Computed values

- ordered Cd0.75Hg0.25S0.5Te0.5 (No. 156): r2SCAN softest optical mode frequency at q = 0 (negative if unstable) 18.82 1/cm
- NbRh6V (No. 123): PBEsol near-Fermi-level density of states (DOS, window half-width ≈ 0.2 eV) 0.539 states/eV per atom, GH 169.0 GPa, Young's modulus (Voigt–Reuss–Hill average) 423.3 GPa, elastic stiffness constant C11 532.3 GPa, elastic stiffness constant C12 120.9 GPa, elastic stiffness constant C13 202.1 GPa